Simulation summary

Crystal, Space group, Case, Functional, Remark, Result
C5FeS5, "C2/c, No. 15", -, HSE, doubtful: it includes the strain energy of another functional's geometry, E_f 0.82 eV per atom
Ga4NPAs2, "Pmm2, No. 25", -, PET-OMAD-S (machine-learned potential), -, cell volume per atom 18.7 Å³/atom
scandium hafnium tantalum oxide (ScHfTaO6), "P-31c, No. 163", under biaxial strain of -1.5% in the (0001) plane, r²SCAN, -, cell volume per atom 11.9 Å³/atom
yttrium copper sulfide (YCuS2), "P3m1, No. 156", -, optB86b-vdW, doubtful: it includes the strain energy of another functional's geometry, E_f -1.54 eV per atom
LaZn2Si2N, "P4/mmm, No. 123", -, HSE, -, computed band gap 0.00 eV
PbSiGe2, "Amm2, No. 38", -, WC, -, mean density of states in a window of roughly ±0.2 eV centred on EF 0.088 states/eV per atom
intermetallic HfTiNbSn, "P4mm, No. 99", under biaxial strain of +0.8% in the (001) plane, r2SCAN+SOC, -, cell volume per atom 19.6 Å³/atom
Mo12As3P, "Fm-3, No. 202", -, SG4, -, mean density of states in a window of roughly ±0.4 eV centred on EF 0.626 states/eV per atom